| Crystal | Space group | System | expt. | Theory | Remark | Result |
|---|---|---|---|---|---|---|
| alpha-quartz SiO2 | P3221 | C on O's site next to interstitial K, charge 0, spin 1/2, about C1 symmetry, nucleus: C with 3 Si at 1.82 to 1.84 Å, part of the defect and with the most spin | - | HSE | - | A_iso(¹³C) 62.5 MHz; ¹³C anisotropic hyperfine parameter b (A∥ = a + 2b) 68.7 MHz; local spin population from Voronoi analysis 0.819 electrons; s-orbital spin population in the atom's PAW sphere 0.022 electrons; Np↑ − Np↓ in the atom's PAW sphere 0.383 electrons |
| β-Si₃N₄(0001) with 6.0 NH₂ and 6.0 NH per nm², after adsorbing 4.0 HF per nm² | - | removal of one surface atom as SiF4(g), 1.50 nm² cell | - | RPBE//r²SCAN+rVV10 | not checked against measurements; an upper bound | removal energy of the most easily removed site found, with surface species providing any ligands 4.00 eV |
| OH/H-terminated Si(100)-(2×1) (one of each per dimer, all OH on the same side of the dimer row) | - | reaction O-H* + O-InMe2* → (O)2InMe* + CH4 (later ligand exchange; following O-H* + InMe3 → O-InMe2* + CH4; the grafted In is bonded to one O and one OH of the surface), 1.18 nm² cell | - | r²SCAN+rVV10 | - | Δμz per cell at the TS relative to the surface before reaction (z along the outward normal) 0.12 e Å; Hirshfeld charge on the reacting O atom in the transition state -0.31 e; Hirshfeld charge on the reacting H atom in the transition state 0.07 e; Hirshfeld charge on the reacting In atom in the transition state 0.65 e; Hirshfeld charge on the reacting C atom in the transition state -0.22 e; Δμz per cell (z outward, surface after the step minus surface before, any gaseous product removed) 0.11 e Å |
| amorphous In-Ga mixed oxide with a molar In-to-Ga ratio of 1:2 | - | In atom (bonded to 5 O; 3.19 Å from the defect) at an O vacancy holding one H (charge -1; as H on metal; the missing O was bonded to 3 Ga; nearest metals Ga at 1.6 Å, Ga at 2.1 Å, Ga at 2.9 Å, In at 3.1 Å and In at 3.4 Å) | - | LAK on r²SCAN geometries | such values missed their lab check, which had only other elements; a learned potential made the glass; metals trap two of the electrons, and in HSE06 such forms are almost never as stable as charge +1; includes a lasting rearrangement of the glass | ¹¹⁵In quadrupolar coupling constant C_Q 277 MHz |
| clean Mo(110) surface | - | band of the antisymmetric C-H stretch of CH3 bonded to C (mixed with the antisymmetric C-H stretch of CH2 bonded to C and Zn; the 2nd highest in wavenumber of 3 such; one mode per cell) at the reacting site after the step ZnEt2 → ZnEt* + Et*, 1.1 nm² cell | - | rev-vdW-DF2 | such values missed their lab check in r2SCAN+rVV10; the product may have lower forms | harmonic wavenumber 2983 cm⁻¹ |
| zincblende InP | - | V_P-Si_In associate, charge +1, spin 1/2, about Cs symmetry, nucleus: In with 4 P at 2.54 to 2.61 Å, 4.03 Å from the atom with the most spin, mean of 2 alike | - | PBEsol on HSE06 geometries | - | local spin population from Voronoi analysis 0.029 electrons |
| reaction dmap* → CH3N(CH3)CH2C(CH3)O* + H* on Al/Ni-terminated NiAl(110) precovered with 2.4 dmap per nm² | - | 1.64 nm² cell, dmap: 1-dimethylamino-2-propoxide | - | RPBE//rev-vdW-DF2 | the layer rearranges into a lower form than its reference; the layer has a lower arrangement that the search missed; the layer rearranges into a higher form than its reference, and a lower one may exist | reverse activation barrier from the separately adsorbed products 1.40 eV |
| amorphous mixed oxide of indium, gallium and zinc in the atomic proportions 1:3:2 | - | In atom (bonded to 6 O; 2.78 Å from the defect) at interstitial H (charge -1; as a hydroxyl; nearest metals Ga at 2.3 Å, Zn at 2.4 Å, Zn at 2.7 Å, In at 2.8 Å and Ga at 2.8 Å) | - | r²SCAN | such values missed their lab check, which had only other elements; a learned potential made the glass; metals trap two of the electrons, and in HSE06 such forms are almost never as stable as charge +1; includes a lasting rearrangement of the glass | ¹¹⁵In quadrupolar coupling constant C_Q 213 MHz; asymmetry parameter of the nuclear quadrupole interaction 0.62 |
| bare hexagonal La₂O₃(0001) surface | - | C atom (bonded to H and 2 C, and to La of the surface) of intact adsorbed acetylacetone (enol), coverage 0.83 per nm² | - | r²SCAN+rVV10 | at best metastable, as a reacted form is lower | d(C–H) 1.09 Å; C-C bond length (min) 1.37 Å; longest C–C bond length 1.51 Å; C–La(surf) bond length 2.87 Å; height along the surface normal, measured from the adsorbate-free slab's topmost heavy atom 2.1 Å |
| amorphous Ga-Zn mixed oxide with a molar Ga-to-Zn ratio of 1:5 | - | Zn atom (bonded to 4 O; 3.09 Å from the defect) at interstitial H (charge -1; as a hydroxyl; nearest metals Zn at 2.3 Å, Zn at 2.4 Å, Zn at 2.6 Å, Ga at 2.6 Å and Zn at 2.6 Å) | - | HSE06 on r²SCAN geometries | such values missed their lab check; a learned potential made the glass; metals trap two of the electrons, and in HSE06 such forms are almost never as stable as charge +1; includes a lasting rearrangement of the glass; the sign means little, as η is near 1 | zinc-67 quadrupolar coupling C_Q -13.1 MHz |
| HfZrO₄ | Pc | W_Hf-Al_Hf associate, polar orthorhombic phase, Hf and Zr in alternate (001) planes, charge -1, spin 1, about C1 symmetry, nucleus: Zr with 7 O at 2.02 to 2.34 Å, 3.41 Å from the atom with the most spin | - | DD-PBE0 on HSE06 geometries | - | local spin population from Voronoi analysis 0.005 electrons |
| cleavage of the Si–O bond in the Zr silicate model cluster SiF₃-OZr(OH)₃ by aqueous HF | - | 3 further explicit waters, etchant at 1 mol/L, associative path | - | ωB97M-V/C-PCM//B3LYP-D4 | this method missed its lab check; includes the metal's uptake of water; the metal may hold too few waters; forms with a further bridge, which can be much lower, were left out | ΔG of the reactant complex vs. separated reactants (25 °C) -62.4 kJ/mol; ΔG_TS1 relative to the sum of the isolated reactants (Si–F bond making, T = 25 °C) -49.2 kJ/mol; Gibbs free energy of the first intermediate (adduct) relative to the separated reactants at 25 °C -70.6 kJ/mol; TS2 free energy vs. free reactants (2 H transfers, 25 °C) -28.5 kJ/mol; ΔG of the second intermediate vs. separated reactants (adduct, 25 °C) -51.7 kJ/mol; Gibbs energy ΔG of transition state 3 (silicon–oxygen bond formation) at 25 °C with respect to the reactants at infinite separation -45.7 kJ/mol |
| reaction Cr(C₆H₆)(CO)₃(g) + e⁻ → Cr(C₆H₆)(CO)₂⁻(g) + CO⁺(g) + e⁻ | - | - | - | r²SCAN-D4//ωB97X-D3(BJ) | not checked against measurements; the double hybrid and the other functionals disagree | thermochemical threshold at 0 K 14.82 eV |
| P63mc GaN containing 1.2×10²¹ cm⁻³ of Cl_N substitutional defects (2.78% of N sites) | - | periodic array of neutral dopants, at the undoped r2SCAN lattice, no spin-orbit coupling | - | TASK on r²SCAN geometries | not checked against measurements | EF relative to the CB edge (undoped host, rigid bands, equal number of added electrons) 1.806 eV; rigid-band density of states at the Fermi level of the undoped host at the same electron concentration 3.2e+21 per eV per cm³ |
| cubic In₃AlAs₄ | P4̄3m | Nb_In, an ordered alloy | - | DD-RSH-CAM | - | lowest thermodynamically stable charge state 0.00 e |
| ZrSiO4 | I41/amd | F on O's site next to La on Zr's site, charge -1, spin 1/2, about Cs symmetry, nucleus: O with 1 Si at 1.61 Å and 2 Zr at 2.18 to 2.21 Å, 2.21 Å from the atom with the most spin, mean of 2 alike | - | HSE | this charge is never the stable one | ¹⁷O hyperfine coupling (Axx + Ayy + Azz)/3 6.06 MHz; electron–nuclear dipolar coupling constant T for ¹⁷O (A∥ = A_iso + 2T) -2.00 MHz; CQ(¹⁷O) -2.73 MHz; nuclear quadrupole coupling asymmetry η 0.87; local spin population from Voronoi analysis 0.042 electrons; s-orbital spin population in the atom's PAW sphere -0.001 electrons |
| amorphous mixed oxide of indium, gallium and zinc in the atomic proportions 2:1:2 | - | In atom (bonded to 6 O; 3.72 Å from the defect) at interstitial H (charge -1; as a hydroxyl; nearest metals In at 2.7 Å, Zn at 2.7 Å, Zn at 2.7 Å, Ga at 2.9 Å and Zn at 3.0 Å) | - | HSE06 on r²SCAN geometries | such values missed their lab check, which had only other elements; a learned potential made the glass; metals trap two of the electrons, and in HSE06 such forms are almost never as stable as charge +1; includes a lasting rearrangement of the glass; the sign means little, as η is near 1 | ¹¹⁵In quadrupolar coupling constant C_Q -292 MHz |
| cluster of 3 Al atoms on the bare RuO₂(110) surface | - | lowest form found, unreacted with the surface | - | GGA-PBEsol | the same calculation in r2SCAN+rVV10 missed its lab check; rests on an intact structure that is metastable against reacting with the surface; the slab's magnetism may be an artefact | −E_form per atom of the adsorbed cluster, relative to isolated adatoms (positive = stable) 0.24 eV; E_detach (one atom to an isolated adatom) -0.39 eV; ΔE per atom relative to bulk metal -0.98 eV; E_bind per atom, free-atom reference (positive = stable) 4.79 eV |
| periclase (MgO) | - | Pt_Mg, charge -1, spin 1/2, about D4h symmetry, nucleus: Mg with 6 O at 1.99 to 2.12 Å, 4.23 Å from the atom with the most spin, mean of 4 alike | - | HSE | - | CQ(²⁵Mg) -4.74 MHz; nuclear quadrupole coupling asymmetry η 0.14; local spin population from Voronoi analysis 0.006 electrons; s-orbital spin population in the atom's PAW sphere 0.002 electrons; Np↑ − Np↓ in the atom's PAW sphere 0.002 electrons; d-orbital spin population in the atom's PAW sphere 0.001 electrons |
| pristine (1̄11) facet of monoclinic-phase HfO₂ | - | ordered monolayer of the carboxylic acid C8H8O2 (R-COOH → RCOO* + H*, R = benzyl, H* on a surface anion), 2.29 molecules per nm², 1 per cell | - | rev-vdW-DF2 | not checked against measurements | grafting energy per molecule from the vapour onto the ungrafted surface (favourable when negative) -3.11 eV; monolayer formation energy per unit area from the uncoated surface and the gas (negative if favourable) -7.1 eV/nm² |
| clean Ir(111) surface | - | band of the rock of CH3 bonded to C (mixed with the twist of CH2 bonded to C and Ir; the 3rd highest in wavenumber of 3 such; one mode per cell) at the reacting site after the step ZnEt* → Zn* + Et* (earlier: ZnEt2 dissociates at its bond to Et), 1.0 nm² cell | - | GGA-PBEsol | such values missed their lab check in r2SCAN+rVV10; the product may have lower forms | harmonic wavenumber 864 cm⁻¹ |
| sphalerite-type CdTe | - | Bi_Te | CdTe (F-43m): defect level above the valence band = 0.3 eV (single crystal, for Bi, acceptor, presumed Bi on Te site) | r²SCAN+rVV10 with HSE06 band edges + a polaron self-interaction correction | spin-orbit coupling matters here, and is left out; may be too deep; a charge may not be stable; this method missed its lab check | E(-1/0) - E_VBM 0.70 eV; E_CBM - E(-1/0) 0.87 eV |
| +1.5% biaxially strained clean GaAs(110) | - | reaction PH3(g) → PH2* + H* (dissociative adsorption; PH2 goes to the Ga atom and H to the As atom) at two bonded surface atoms (bare Ga and bare As), 1.39 nm² cell | - | transition-state theory on RPBE//r²SCAN+rVV10 | r2SCAN+rVV10 missed its lab check on barriers | log10 of the reaction rate per free site in s⁻¹ from the gas at 1 Torr and 400 °C -5.8; log10 of the reaction rate per free site in s⁻¹ from the gas at 1 Torr and 550 °C -4.3; log10 of the reaction rate per free site in s⁻¹ from the gas at 1 Torr and 700 °C -3.2 |
| an O vacancy with added 2 H near the interface of amorphous La2O3 on amorphous SiO2 | - | 6.0 Å into the amorphous SiO2 from interface 1 | - | HSE | one site in one model; the passivant doesn't stay bonded at the defect; the defect moves or rebonds away from this site; its rebonding leaves an atom further out short of a bond; this method missed its lab check | isotropic 29Si hyperfine splitting constant of the atom bearing the most spin density, in the +3 charge state -1543.9 MHz |